* Σ7 (41-50) twin boundary in WC-type TaN: RPBE (remark: not checked against measurements; a lower structure may exist) EGB 1.953 J m-2
* gaseous SeMe(NHMe), name: methyl(methylamido)selenium: ωB97M-V//ωB97X-D3(BJ) positive-ion energy change on relaxing from the neutral's geometry -0.94 eV
* m-HfO₂ (-101) slab in vacuum (P21/c, 6 cation layers), bare: r²SCAN+rVV10 (remark: not checked against measurements) average bond length in cation layer 1 from the surface (averaged over both surfaces) 2.029 angstrom, average bond length in cation layer 2 from the surface (averaged over both surfaces) 2.120 angstrom, average bond length in cation layer 3 from the surface (averaged over both surfaces) 2.146 angstrom
* TiN (space group Fm-3m, #225), freestanding 1.8-nm-thick (110)-oriented thin film, 12 atomic layers, 300 K, current along [001]: RPBE on rescaled r²SCAN geometries (remark: not checked against measurements; functionals differ widely on its moments) ballistic electrical conductance per unit width with a rigid -0.2 eV shift of the Fermi level 20.8 G₀/nm, ballistic electrical conductance per unit width with a rigid -0.1 eV shift of the Fermi level 21.7 G₀/nm, ballistic electrical conductance per unit width with a rigid +0.1 eV shift of the Fermi level 23.3 G₀/nm, ballistic electrical conductance per unit width with a rigid +0.2 eV shift of the Fermi level 23.8 G₀/nm
* 2H-MoS₂ (space group P6₃/mmc, #194), germanium-for-sulfur substitution: r²SCAN+rVV10 QTAIM charge of the Ge atom with the defect in the 0 charge state 0.15 e, QTAIM charge of the Ge atom with the defect in the -1 charge state 0.03 e, QTAIM charge of the Ge atom with the defect in the -2 charge state -0.04 e
* nitrided SiO2 on Si(001), model's 3 Si atoms bonded to three Si and one H in the Si in a stack: PBEsol on HSE06 geometries (remark: atoms' shifts narrowly missed their lab check; one small model of the interface; the frozen core made Si's shifts 12% too large in test molecules) average Si 2p binding-energy shift in the initial-state approximation, referenced to the mean of the interior Si atoms -0.16 eV, minimum initial-state ΔBE(Si 2p) vs. mean line in the Si interior -0.27 eV, max initial-state ΔEB(Si 2p) relative to the mean EB inside the Si -0.05 eV
* the gas-phase dissociative ionization e⁻ + LiI → Li⁺ + I + 2 e⁻: CCSD(T)//ωB97X-D3(BJ) (remark: not checked against measurements) thermodynamic threshold (T = 0 K) 8.87 eV
* α-cristobalite SiO2(101) with 4.9 Si-H per nm², etch step (*O)3SiH + HF(g) + HF(g) → (*O)2SiHF + *OH + HF(g) (HF breaking the Si-O back bond, with a second HF as the proton's relay), 1.63 nm² cell: r²SCAN+rVV10 lower bound on the imaginary frequency of the transition state 398 cm^-1
* amorphous MoO3 with 4.1 OH per nm² (a model of molybdenum's native oxide), MoO2Cl2 adsorbed on a full inhibitor layer of aniline (bound by aniline + OH* → C6H6N* + H2O; 2.7 per nm²), less one molecule per cell,, 1.46 nm² cell: transition-state theory on optB88-vdW//r²SCAN+rVV10 (remark: not checked against measurements; a structure isn't fully relaxed; one patch of a glass that a learned potential made; with estimated vibrations) Arrhenius E_des for intact molecular desorption at 400 °C 1.14 eV, lg(k_des/s⁻¹), molecular desorption, T = 250 °C 6.3, lg(k_des/s⁻¹), molecular desorption, T = 400 °C 8.8, lg(k_des/s⁻¹), molecular desorption, T = 550 °C 10.3
* bare W(110), reaction Hf(NEtMe)4 → C12H31HfN4* + H* (by C-H scission; Hf(NEtMe)4 = tetrakis(ethylmethylamido)hafnium) at a full inhibitor layer of butylphosphonic acid (bound by BuPO3H2 → PC4H10O3* + ½ H2; 5.4 per nm²), 1.48 nm² cell, gas at 10 Pa: transition-state theory on r²SCAN+rVV10 (remark: not checked against measurements; from a constrained structure, not a true saddle; with estimated vibrations) log10 of the first-order pre-exponential factor for reaction of the adsorbed species in s⁻¹ at 250 °C 9.4, log10 of the surface reaction rate constant relative to the adsorbed state, k in s⁻¹, T = 250 °C -62.9
* interstitial H near the Si(001)/Si₄O₅N₂ interface, 0.5 Å into the Si from interface 2, bonded to 1 N at charge +1, bonded to 1 Si at charge -1: HSE06 hybrid DFT (remark: one site in one model) spin-only total magnetic moment of the supercell, charge state 0 1 μ_B, shortest bond distance from the H atom, to a neighbouring Si, charge state 0 1.462 angstrom, IAO partial charge on H (charge state 0) -0.15 e, largest Hirshfeld atomic magnetic moment, on Si, in charge state 0 0.37 μ_B
* Cu₂O(100) with 5.6×10¹⁴ cm⁻² bridging OH (copper native oxide model), reaction O-H* + HfCl4 → O-HfCl3* + HCl at a full inhibitor layer of aniline (bound by aniline + OH* → C6H6N* + H2O; 4.2 per nm²), 1.43 nm² cell: r²SCAN+rVV10 Bader charge of the reacting O atom at the transition state -1.22 e, Bader charge of the reacting H atom at the transition state 0.39 e, Bader charge of the reacting Hf atom at the transition state 2.46 e, Bader charge of the reacting Cl atom at the transition state -0.41 e